DFT results

orthorhombic germanium diphosphide [Pbam, orthorhombic] was studied in r2SCAN + SOC, where its valence-band spin splitting Δ$_{v}$ equals 0.00 meV, its spin-splitting coefficient α$_{VB}$ equals 0.00 eV Å, its energy separation of the spin-split conduction bands equals 0.00 meV and its spin-splitting strength α in the conduction band equals 0.00 eV Å.